Formula	Space group	Functional	Formation enthalpy [eV atom⁻¹]
PdMo	R-3m	PBEsol	0.1